Calculated properties

Task: estimate the PET-OMAD-S+D3(BJ) (machine-learned potential) result for gallium monosulfide (GaS) [R-3m] (+2.4% [11-20] uniaxial strain, lateral dimensions fixed).
Answer: strain energy 4.033 meV per atom and uniaxial tensile stress (negative in compression) 2.550 GPa

Q: What does rigid-ion Morse (force field) give for gamma-dinickel orthosilicate (-0.5% axial strain in the [111] direction)?
A: The strain energy is 0.221 meV per atom and the uniaxial tensile stress (negative in compression) is -1.490 GPa.

Q: What does hybrid DFT (HSE06) give for Zn2Rh4TiGe [P4/mmm] (-2% isotropic strain within the (001) plane) (remark: doubtful)?
A: The strain energy is 9.695 meV per atom.

Task: estimate the PET-OMat-S (machine-learned potential) result for ZnPd4Fe [P4/mmm] (applied [110]–[001] shear of +1.2%) (remark: not the ground state).
Answer: strain energy 0.519 meV per atom and shearing stress 0.954 GPa

Q: What does optB88-vdW give for rutile magnesium difluoride (-1% isotropic strain within the (001) plane)?
A: The strain energy is 1.424 meV per atom and the average in-plane stress (tensile positive) is -2.049 GPa.

Task: estimate the optPBE-vdW result for AgCuHgGeTe4 [I-4] (+0.8% uniaxial strain along [110]).
Answer: strain energy 0.209 meV per atom and uniaxial tensile stress (negative in compression) 0.289 GPa

Task: estimate the DFT-PBEsol result for In3AlGaPAs4 [C2] (-3% biaxial strain in the (100) plane).
Answer: strain energy 14.06 meV per atom and average in-plane stress (tensile positive) -2.961 GPa

Task: estimate the PET-OMAD-S (machine-learned potential) result for SnMg4SiO8 [P3m1] (+2% [1-100] uniaxial strain, lateral dimensions fixed).
Answer: strain energy 1.843 meV per atom and uniaxial tensile stress (negative in compression) 2.408 GPa

Task: estimate the DFT-PBEsol result for IrBaO2 [Cmcm] (+2% biaxial (010) strain at constant perpendicular cell length) (remark: doubtful).
Answer: strain energy 7.742 meV per atom

Task: estimate the PET-OMat-S (machine-learned potential) result for CoFeCr6B4 [Amm2] (+1.6% isotropic strain within the (001) plane).
Answer: strain energy 7.212 meV per atom and average in-plane stress (tensile positive) 7.632 GPa

Task: estimate the GFN1-xTB (tight binding) result for Rh8Mo [I4/mmm] (-3% isotropic strain within the (001) plane).
Answer: strain energy 23.78 meV per atom and average in-plane stress (tensile positive) -9.009 GPa

Q: What does DFT (r2SCAN) give for Sc2Sr2O5 [P4/mmm] (-2.25% biaxial (100) strain at constant perpendicular cell length)?
A: The strain energy is 11.62 meV per atom and the average in-plane stress (tensile positive) is -6.059 GPa.

Q: What does DFT (r2SCAN) give for Nb11Ti [Cmmm] (-2% axial strain in the [100] direction) (remark: doubtful: the k-mesh, or the interpolation on it, may be too coarse)?
A: The strain energy is 2.180 meV per atom and the uniaxial tensile stress (negative in compression) is -1.224 GPa.

Q: What does MACE-MPA-0 (machine-learned potential) give for Sn2Rh [I4/mcm] (-2% isotropic strain within the (110) plane)?
A: The strain energy is 11.34 meV per atom and the average in-plane stress (tensile positive) is -4.720 GPa.

Q: What does MEAM (force field) give for B19 PtTi [Pmma] (+1.5% axial strain in the [010] direction)?
A: The strain energy is 1.411 meV per atom and the uniaxial tensile stress (negative in compression) is 1.837 GPa.

Task: estimate the PET-OMat-S (machine-learned potential) result for Zn2Cu4MnMg [P4/mmm] (-3% isotropic strain within the (100) plane).
Answer: strain energy 17.33 meV per atom and average in-plane stress (tensile positive) -7.441 GPa

Task: estimate the DFT (r2SCAN) result for KBe2BO3F2 [R-3c] (+6.75% shear strain between [11-20] and [0001]).
Answer: strain energy 3.729 meV per atom and shearing stress 1.513 GPa

Task: estimate the PET-OMat-S (machine-learned potential) result for Ni3CoRu6 [P4mm] (-1.2% isotropic strain within the (001) plane).
Answer: strain energy 3.750 meV per atom and average in-plane stress (tensile positive) -4.133 GPa

Q: What does MACE-MPA-0+D3(BJ) (machine-learned potential) give for Hf3Ba4S10 [I4/mmm] (applied [100]–[001] shear of +2.4%)?
A: The strain energy is 1.009 meV per atom and the shearing stress is 0.538 GPa.

Q: What does PET-OMat-S (machine-learned potential) give for WPO4F [C2/c] (+2% isotropic strain within the (001) plane)?
A: The strain energy is 4.389 meV per atom and the average in-plane stress (tensile positive) is 2.477 GPa.

Task: estimate the DFT-PBEsol result for Al5Ni3IrRu [P4mm] (+3% isotropic strain within the (001) plane) (remark: doubtful).
Answer: strain energy 13.83 meV per atom

Task: estimate the DFT-PBEsol result for Pb5SnS5Se [Pm] (+2% uniaxial strain along [100], other dimensions held).
Answer: strain energy 2.346 meV per atom and uniaxial tensile stress (negative in compression) 1.537 GPa

Q: What does rev-vdW-DF2 give for GaBiS [C2/m] (+0.5% biaxial strain in the (100) plane)?
A: The strain energy is 0.138 meV per atom, the average in-plane stress (tensile positive) is 0.248 GPa and the electronic DOS in a window of about ±0.2 eV centered on the Fermi energy is 0.047 states/eV per atom.

Q: What does PET-OMat-S (machine-learned potential) give for Pt2Cu3Ga2 [R3m] (+3% uniaxial strain along [0001])?
A: The strain energy is 6.615 meV per atom and the uniaxial tensile stress (negative in compression) is 4.910 GPa.

Task: estimate the PET-OMat-S (machine-learned potential) result for Zn6CdSe7 [R3m] (+1.5% isotropic strain within the (0001) plane).
Answer: strain energy 3.604 meV per atom and average in-plane stress (tensile positive) 1.536 GPa

Task: estimate the hybrid DFT (HSE06) result for La2Au6Al [P-3m1] (+1.6% uniaxial strain along [0001]) (remark: doubtful).
Answer: strain energy 1.173 meV per atom

Task: estimate the PET-OMat-S (machine-learned potential) result for Au4PtCr3 [P2/m] (-1.2% axial strain in the [100] direction).
Answer: strain energy 1.955 meV per atom and uniaxial tensile stress (negative in compression) -2.655 GPa

Q: What does PET-OMAD-S (machine-learned potential) give for AlInSb2 [R3m] (+2% biaxial (0001) strain at constant perpendicular cell length)?
A: The strain energy is 9.102 meV per atom and the average in-plane stress (tensile positive) is 2.113 GPa.

Task: estimate the SevenNet-l3i5 (machine-learned potential) result for PtSnO4 [Cmmm] (+1.5% biaxial (100) strain at constant perpendicular cell length).
Answer: strain energy 8.373 meV per atom and average in-plane stress (tensile positive) 7.104 GPa

Task: estimate the DFT (r2SCAN) result for Al4SnSiTe2 [I-4] (+1% biaxial strain in the (001) plane).
Answer: strain energy 1.427 meV per atom and average in-plane stress (tensile positive) 0.805 GPa

Task: estimate the DFT-PBEsol result for FeCrSr4O6 [C2/m] (-0.8% axial strain in the [001] direction) (remark: doubtful).
Answer: strain energy 0.707 meV per atom and uniaxial tensile stress (negative in compression) -1.688 GPa

Task: estimate the MEAM (force field) result for Co2Fe3 [P-3m1] (-4.5% biaxial (0001) strain at constant perpendicular cell length).
Answer: strain energy 77.77 meV per atom and average in-plane stress (tensile positive) -23.85 GPa